Calculated properties

With DFT-r2SCAN, we obtain for SrPt3Rh4O12 (No. 204) a NN Pt–O separation of 1.96 Å, a NN Rh–O separation of 2.04 Å and a NN Sr–O separation of 2.70 Å. With DFT-r2SCAN, we obtain for Ti2Ta2Zn (No. 69) an electronic density of states N(E_F) with SO coupling of 0.96 per eV per atom and a cohesive energy with SOC of 5.21 eV per atom. With DFT-r2SCAN, we obtain for Zr6TaIn5 (No. 65) a theoretical E_g^SOC of 0.00 eV. Calculations on Cs3PdH5 (No. 127) with r2SCAN + spin-orbit coupling yield a spin-splitting energy ΔE (VB) of 0.00 meV, a linear-in-k valence-band spin-splitting parameter of 0.00 eV Å, a spin splitting Δ_CB of 0.00 meV and a k-linear conduction-band spin-splitting coefficient of 0.00 eV Å. With r2SCAN+rVV10 shifted to the HSE06 gap, we obtain for C10H11NTe (P-1) an E_onset (direct absorption, α = 1/μm) of 3.82 eV, a theoretical absorption threshold measured from the band-gap energy of 0.04 eV, an E_onset (direct absorption, α = 10/μm) of 3.95 eV, a direct optical absorption coefficient α at λ = 589 nm of 0.00 per μm and an ideal solar cell efficiency for a 0.5 μm thick absorber with direct absorption only of 0.2 %. With DFT-r2SCAN, we obtain for FeNi7Pd2 (No. 10) a distance between nearest nickel atoms of 2.38 Å, a NN Fe–Ni separation of 2.41 Å and a NN Ni–Pd separation of 2.62 Å. With DFT-r2SCAN, we obtain for ScIrPdSn (No. 216) a N_3d(E_F) of Sc in states/(eV·Sc atom) of 0.47, a N_5d(E_F) of Ir in states/(eV·Ir atom) of 0.74, a N_4d(E_F) of Pd in states/(eV·Pd atom) of 0.37, a N_5s(E_F) of Sn in states/(eV·Sn atom) of 0.060 and a N_5p(E_F) of Sn in states/(eV·Sn atom) of 0.49. With r2SCAN+rVV10, we obtain for CsCeMnTe3 (No. 63) a largest local spin moment inside an integration sphere of 4.30 μB and an energy change from the most favourable altermagnetic order to the most favourable competing order of -8.9 meV per magnetic atom. With DFT-r2SCAN, we obtain for Hf3Nb2B6 (Cmmm) an unscreened plasma energy of the conduction electrons of 4.34 eV, a smallest eigenvalue of the unscreened plasma frequency tensor of 3.00 eV, a lowest plasmon excitation energy of 21.66 eV, a solar absorptance of an opaque sample of 48 %, a visible light transmittance of a 10 nm film of 27 % and a hyperbolic bandwidth of 0.00 eV. Calculations on RbCd(NO2)3 (No. 146) with DFT-r2SCAN yield a main component V_zz of the EFG tensor at Rb of -0.44 ×10²¹ V/m², a η_Q(Rb) of 0.00, an absolute value of eQV_zz/h at the rubidium nucleus of 1.40 MHz, a highest pure quadrupole resonance frequency of rubidium of 0.702 MHz, a main component V_zz of the EFG tensor at Cd of -2.42 ×10²¹ V/m² and a η_Q(Cd) of 0.00. Calculations on LaCuZnIn (F-43m) with DFT-r2SCAN yield a lightness (L*) of 82, an a* value of 2, a yellowness (b*) of 13 and a metric chroma C*_ab of 14. With DFT-r2SCAN, we obtain for Pt7SnSb2 (No. 139) a cell volume per atom of 18 Å^3/atom.